First-principles data

MoNi12Ge3 (space group #123) | r2SCAN | closest Ni–Ge contact distance: 2.46 Å | minimum Ni–Ni interatomic distance: 2.50 Å | closest Mo–Ni contact distance: 2.51 Å
LaBi2O4Br (space group P4/mmm) | r2SCAN | ⟨q_Bader⟩(La): 2.19 e | ⟨q_Bader⟩(Bi): 1.87 e | ⟨q_Bader⟩(O): -1.30 e | ⟨q_Bader⟩(Br): -0.72 e
HfNi14Ga (space group #123) | r2SCAN | magnetic moment at the Hf site: -0.09 Bohr magnetons
TlLu(CO3)2 (space group #15) | r2SCAN shifted to the HSE06 gap + SOC | static refractive index n(0): 1.79 | ε_∞: 3.21 | optical constant n at 589 nm: 1.82 | long-wavelength Δn: 0.142 | birefringence at 589 nm: 0.150 | reciprocal dispersive power: 39
La3BiS6 (space group #148) | r2SCAN+rVV10 | K/G: 3.53 | speed of sound (longitudinal): 4.28 km/s | transverse wave speed c_T: 1.94 km/s | mean acoustic wave velocity: 2.19 km/s | θ_D: 211 K | κ_min: 0.48 W/(m K)
Y3RhZn8 (space group #160) | r2SCAN | second-order elastic constant C11: 148 GPa | second-order elastic constant C12: 62.9 GPa | second-order elastic constant C13: 57.5 GPa | second-order elastic constant C33: 95.1 GPa | second-order elastic constant C44: 45.3 GPa | second-order elastic constant C14: -2.8 GPa
Y3Pd4As4 (space group #71) | r2SCAN | N(E_F): 0.28 per eV per atom
V12Rh3Ir (space group #47) | r2SCAN | average Bader volume per V atom: 10.8 Å^3 | average Bader volume per Rh atom: 20.5 Å^3 | average Bader volume per Ir atom: 22.6 Å^3
Rb2K3InPb8 (space group #166) | r2SCAN | rubidium 4p occupation number per atom: 6.0 | occupied Rb 4p band center relative to the valence band maximum: -12.77 eV | potassium 3p occupation number per atom: 6.0 | occupied K 3p band center relative to the valence band maximum: -15.82 eV | indium 5s occupation number per atom: 1.2 | occupied In 5s band center relative to the valence band maximum: -5.40 eV
Rb2BaMgCl6 (space group #14) | HSE06 | calculated smallest direct gap: 6.71 eV | calculated band gap including spin-orbit coupling: 6.62 eV
Sr2CuIn (space group #38) | r2SCAN | V/N: 32.8 A^3/atom
Sr2Rh3Bi4 (space group Fmmm) | r2SCAN+rVV10 | ⟨q_Bader⟩(Sr): 1.39 e | ⟨q_Bader⟩(Rh): -0.67 e | ⟨q_Bader⟩(Bi): -0.19 e
Y2RuSn (space group P4/mmm) | r2SCAN (remark: metallic, and in good metals electrons carry most of the heat) | K/G: 2.53 | speed of sound (longitudinal): 4.16 km/s | transverse wave speed c_T: 2.12 km/s | mean acoustic wave velocity: 2.37 km/s | θ_D: 247 K | κ_min: 0.57 W/(m K)
VCr2Ga (space group #40) | r2SCAN | vanadium 3d occupation number per atom: 3.9 | band center ε_3d − E_F of occupied V states: -1.80 eV | chromium 3d occupation number per atom: 5.1 | band center ε_3d − E_F of occupied Cr states: -2.21 eV | gallium 4s occupation number per atom: 1.2 | band center ε_4s − E_F of occupied Ga states: -7.46 eV
PdSe6Cl2 (space group #14) | r2SCAN+rVV10 | electron effective mass along a direction 21° from [101]: 0.45 mₑ | electron effective mass along b: 3.3 mₑ | electron effective mass at 30° from the a axis: 14 mₑ
GdScSi (space group #139) | r2SCAN | ⟨q_Bader⟩(Gd): 1.31 e | ⟨q_Bader⟩(Si): -2.30 e
Mg3RuRh2Ga3 (space group #189) | r2SCAN | CIELAB lightness: 79 | CIELAB red-green coordinate a*: 1 | CIELAB b* (+ yellow, − blue): 0.00 | C* value in CIELAB color space: 1
NpTiI6 (space group #162) | r2SCAN+U+rVV10 | net magnetization: 0.38 μB per atom
MoCrSi4 (space group #12) | r2SCAN | volume-specific absorption cross-section σ_abs/V of a small sphere in H₂O (400–700 nm): 3.4 μm²/μm³ | volume-specific absorption cross-section σ_abs/V of a small sphere in H₂O (700–1350 nm): 1.5 μm²/μm³
C12H20Cl8N2Ni3O2 (space group #2) | r2SCAN+rVV10 | largest spin magnetic moment in an atom-centered sphere: 1.60 Bohr magnetons
HfTi2Ni2Pd2As4 (space group #6) | r2SCAN | main component V_zz of the EFG tensor at Hf: 9.64 ×10²¹ V/m² | (V_xx − V_yy)/V_zz at the Hf site: 0.67 | Hf quadrupolar coupling constant C_Q (absolute value): 785 MHz | highest-frequency Hf NQR line: 160 MHz
C8H8N4O2S (space group #9) | HSE06 | calculated smallest direct gap: 4.80 eV | calculated band gap including spin-orbit coupling: 4.75 eV
Rb2PbW3O12 (space group #166) | r2SCAN | energy offset between the first and second valence bands: 0.00 eV
La2NiCuGe4 (space group Amm2) | r2SCAN | second-order elastic constant C44: 64.1 GPa | second-order elastic constant C55: 68.4 GPa | second-order elastic constant C66: 55.0 GPa